compound  symmetry  system  method  remark  result
diamond(111), with one H on each top C atom, after adsorbing 6.8 HF per nm²  -  cell area 0.88 nm²  r2SCAN+rVV10  a rebuilt layer, which a real surface needn't reach  initial mean Bader charge of surface C later bonded to 1 added F 0.02 e; ⟨q_Bader⟩ after modification, surface C coordinated by 1 added F 0.29 e; mean d(C–C) of intact back bonds, pre-modification, surface C receiving 1 added F 1.532 Å; mean d(C–C) of intact back bonds, post-modification, surface C with 1 added F 1.572 Å
rhombohedral BTO  R3m  substitutional Pd impurity at the Ba site  DD-RSH-CAM  -  most positive stable charge state 2 e; minimum stable charge state -2 e
wurtzite GaN with 12.5% Zn and 12.5% Ge on the cation sublattice  -  unstressed, disorder represented by a single Ga₃₆Zn₆Ge₆N₄₈ quasirandom cell  r2SCAN+rVV10  not checked against measurements  unit-cell dimension a 3.180 Å; cell parameter c 5.183 Å
4H-silicon carbide  P6₃mc  Si-vacancy-assisted migration of Si-site S, path: the lowest for long-range travel within one plane, charge +1  DD-r2SCAN  a rival form or path lies close; the supercell may bias an open shell's anisotropy; not checked against measurements  lowest eigenvalue of the saddle-point elastic dipole tensor relative to the orientation-averaged ground state (positive for lattice expansion) -1.1 eV; middle principal value of the elastic dipole difference between the transition state and the orientational average of the ground state, positive for expansion 5.2 eV; largest principal value of the saddle-point elastic dipole tensor relative to the orientationally averaged ground-state dipole tensor (positive for lattice expansion) 31.3 eV
near-interface arsenic vacancy in the Al₂O₃/In-terminated InAs(001) stack  -  depth 2.0 Å into InAs from interface 1 (top cation-terminated InAs(001)/Al₂O₃ interface), bonded to 4 In  TASK  one site in one model; includes a wider rearrangement of the stack; the defect moves or rebonds away from this site; a charge may be bound only by the small cell; the same calculation in HSE06 missed its lab check  effective Hubbard correlation energy U of the defect at charge -1 1.07 eV
cyclo[CH(CH₃)CH₂CH₂CH₂CH₂]* → cyclo[C(CH₃)CH₂CH₂CH₂CH₂]* + H* on Hf/N-terminated HfN(100)  -  -  r2SCAN+rVV10//rev-vdW-DF2  not checked against measurements  ΔE_rxn (species adsorbed separately) -0.52 eV
tantalum trialuminide  I4/mmm  D0_22, constant P = 4 GPa, tension ∥ [001], other stress components relaxed, stress and strain relative to the hydrostatically compressed cell  r²SCAN  -  true stress σ at a tensile strain of 1% 3.01 GPa; true stress σ at a tensile strain of 2.5% 7.31 GPa; true stress σ at a tensile strain of 5% 13.9 GPa; true stress σ at a tensile strain of 7.5% 19.7 GPa; true stress σ at a tensile strain of 10% 24.7 GPa; true stress σ at a tensile strain of 12.5% 28.9 GPa
reaction HI* → H* + I* on Ir(111) precovered with 1.9 (Cp) per nm²  -  A = 1.61 nm²  rev-vdW-DF2  this method missed its lab check on clean surfaces' barriers; the layer has a lower arrangement that the search missed; counts from the reactant's rearranged layer; the top may be too high, as its layer is in a higher form than the reactant's; any barrier to entering the layer is left out; the saddle is mainly another motion than the bond's breaking  ETS relative to the gas-phase reactant -0.29 eV
alpha-quartz silica  P3₂21  substitutional Cd impurity at the Si site, charge -1, spin 1/2, about C1 symmetry, nucleus: Si with 4 O at 1.60 to 1.62 Å, 3.51 Å from the atom with the most spin  PBEsol on HSE06 geometries  -  N↑ − N↓ in the atom's Voronoi cell 0.000 electrons
zinc-blende Si₀.₅Ge₀.₅  F-43m  substitutional Nb impurity at the Si site, an ordered alloy, charge -1, spin 1, about Td symmetry, nucleus: Nb with 4 Ge at 2.53 Å, part of the defect and with the most spin  r2SCAN on HSE06 geometries  not checked against measurements  ⁹³Nb quadrupole coupling constant e²Qq/h 0.00 MHz
C replacing Si at the coincidence-site interface joining the (001) face of B20 CoSi to the Ta-terminated (0001) face of WC-structured TaN  -  A = 1.54 nm² per solute, coincidence lattice of 8:21 surface meshes, azimuthal rotation 0°, TaN strained by -0.5% and -1.5%  r²SCAN  not checked against measurements; an idealized interface, with no sites tried inside the TaN; r2SCAN probably overstates its magnetism; may not be fully relaxed; the host has moments that may be an artifact; the interface was relaxed in a higher electronic state; the conductor would break within itself first  surface segregation energy from a substitutional site in bulk CoSi to the TaN fracture surface (negative if favorable) -2.11 eV
wurtzite AlN  P63mc  Ge on Al's site next to Sc on Al's site, charge 0, spin 1/2, about C1 symmetry, nucleus: N with 2 Al at 1.84 to 1.86 Å, 1 Ge at 1.89 Å and 1 Sc at 2.08 Å, 1.89 Å from the atom with the most spin  r2SCAN on HSE06 geometries  this charge is never the stable one; in a test radical the isotropic part was over 25% off the all-electron value  isotropic ¹⁴N hfcc 39.4 MHz; ¹⁴N dipolar HFCC A_dip (A∥ = A_iso + 2A_dip) 5.33 MHz